First-principles data

compound & symmetry & method & calculated smallest direct gap [eV] \\
\hline
Cd1 O5 Zn4 & I-4m2 & r²SCAN0 & 2.899 \\